First-principles data

| Compound | Space group | Case | Theory | Remark | Result |
|---|---|---|---|---|---|
| hexagonal LuAuSi | P-6m2, no. 187 | ε = +2.25% along [0001], all other strain components zero | MS0 | - | density of states within about 0.2 eV of the Fermi level 0.226 states/eV per atom; energy relative to the unstrained cell 1.682 meV/atom; uniaxial stress, positive in tension 2.148 GPa |
| Pb2HfNbO6 | I4mm | - | HSE12s+SOC | - | density of states within about 0.2 eV of the Fermi level 0.310 states/eV per atom |
| hexagonal HfN | P-62m, no. 189 | under biaxial strain of +3% in the (0001) plane, other dimensions fixed | r2SCAN meta-GGA | doubtful: the average over energy may be far from the value at the Fermi level itself, and can even change the other way | density of states within about 0.2 eV of the Fermi level 0.618 states/eV per atom |
| rhombohedral MgNi4Ga3 | R-3m, no. 166 | - | SCAN+rVV10 | - | density of states within about 0.2 eV of the Fermi level 0.436 states/eV per atom |
| tetragonal YSi2 | - | (001)-plane biaxial strain: +1.2% | r2SCAN-L | - | density of states within about 0.2 eV of the Fermi level 0.442 states/eV per atom; energy relative to the unstrained cell 1.354 meV/atom; mean in-plane stress, positive in tension 0.869 GPa |
| orthorhombic Ga5NSb4 | Imm2, no. 44 | - | r2SCAN meta-GGA | - | density of states within about 0.2 eV of the Fermi level 0.065 states/eV per atom |
| Mn6CAs2 | P-31m | at 10 GPa | HSE06 hybrid DFT | - | density of states within about 0.2 eV of the Fermi level 0.344 states/eV per atom; spin polarisation near the Fermi level -23.40 %; largest spin moment on one atom 3.588 μB |
| Al | Pa-3 | - | r2SCAN meta-GGA | doubtful | density of states within about 0.2 eV of the Fermi level 0.385 states/eV per atom |